First-principles data

## alpha-quartz SiO2 [#154], P substitutional on O (P_O), net spin 0 μB at charge +3 and 1 μB at charge +2
hybrid DFT (HSE06) results
remark: it has rearranged away from the named sites; one charge is never the lowest (negative U); a lower electronic state was found; an unsure charge correction; one vibration describes it poorly; such values missed their lab check
SHR in charge state +3, from the geometry of charge state +2: 41
accepting-mode phonon energy ħΩ for charge state +3, along the +3/+2 configuration coordinate: 43 meV
SHR in charge state +2, from the geometry of charge state +3: 110
accepting-mode phonon energy ħΩ for charge state +2, along the +3/+2 configuration coordinate: 21 meV
emission linewidth at 0 K for electron capture by the +3 charge state: 0.59 eV

## beta-Si3N4, Pd substitutional on Si (Pd_Si), net spin 2 μB at charge -2 and 1 μB at charge -3
hybrid DFT (HSE06) results
remark: one vibration describes it poorly; such values missed their lab check
SHR in charge state -2, from the geometry of charge state -3: 60
accepting-mode phonon energy ħΩ for charge state -2, along the -2/-3 configuration coordinate: 24 meV
SHR in charge state -3, from the geometry of charge state -2: 25
accepting-mode phonon energy ħΩ for charge state -3, along the -2/-3 configuration coordinate: 26 meV
emission linewidth at 0 K for electron capture by the -2 charge state: 0.40 eV
FWHM at 0 K of the luminescence from hole capture by a centre of charge -3: 0.49 eV

## baddeleyite-type HfO2, W substitutional on Hf (W_Hf), net spin 2 μB at charge -2 and 1 μB at charge -3, in a metastable form at charge -3
DFT (r2SCAN) results
remark: one charge is never the lowest (negative U); the same atoms are lower as another defect; one charge would lose its carrier to a band; one vibration describes it poorly; such values missed their lab check
SHR in charge state -2, from the geometry of charge state -3: 39
accepting-mode phonon energy ħΩ for charge state -2, along the -2/-3 configuration coordinate: 25 meV
accepting-mode phonon energy ħΩ for charge state -3, along the -2/-3 configuration coordinate: 24 meV

## InGaZnO4 [#10], O self-interstitial (O_i), with its cations ordered, net spin 0 μB at charge +2 and 1 μB at charge +1
DFT (r2SCAN) results
remark: one charge would lose its carrier to a band; one vibration describes it poorly; from an extrapolated curve; such values missed their lab check
SHR in charge state +2, from the geometry of charge state +1: 10
SHR in charge state +1, from the geometry of charge state +2: 120

## α-Al2O3 [R-3c], interstitial Ru, net spin 2 μB at charge 0 and 1 μB at charge -1
DFT (r2SCAN) results
remark: the spin is unsure; a lower electronic state was found; one charge is never the lowest (negative U); one vibration describes it poorly; such values missed their lab check
SHR in charge state 0, from the geometry of charge state -1: 83
accepting-mode phonon energy ħΩ for charge state 0, along the 0/-1 configuration coordinate: 24 meV
accepting-mode phonon energy ħΩ for charge state -1, along the 0/-1 configuration coordinate: 28 meV
FWHM at 0 K of the luminescence from hole capture by a centre of charge -1: 0.56 eV

## monoclinic ZrO2, Os substitutional on Zr (Os_Zr), net spin 0 μB at charge -2 and 1 μB at charge -3, in a metastable form at charge -2
DD-r2SCAN results
remark: a lower electronic state was found; one charge is never the lowest (negative U); one vibration describes it poorly; such values missed their lab check
SHR in charge state -2, from the geometry of charge state -3: 89
accepting-mode phonon energy ħΩ for charge state -2, along the -2/-3 configuration coordinate: 21 meV
accepting-mode phonon energy ħΩ for charge state -3, along the -2/-3 configuration coordinate: 21 meV

## Si, complex formed by an interstitial Ni atom and a substitutional B atom (Ni_i–B_Si), net spin 1 μB at charge 0 and 0 μB at charge -1
DFT (r2SCAN) results
remark: one vibration describes it poorly; from an extrapolated curve; such values missed their lab check
SHR in charge state 0, from the geometry of charge state -1: 13

## AlN, N-on-Al antisite defect (N_Al), net spin 0 μB at charge 0 and 1 μB at charge -1, in a metastable form at charge -1
HISS results
remark: a lower electronic state was found; one vibration describes it poorly; such values missed their lab check
SHR in charge state 0, from the geometry of charge state -1: 21
accepting-mode phonon energy ħΩ for charge state 0, along the 0/-1 configuration coordinate: 74 meV
SHR in charge state -1, from the geometry of charge state 0: 65
accepting-mode phonon energy ħΩ for charge state -1, along the 0/-1 configuration coordinate: 43 meV
FWHM at 0 K of the luminescence from hole capture by a centre of charge -1: 0.42 eV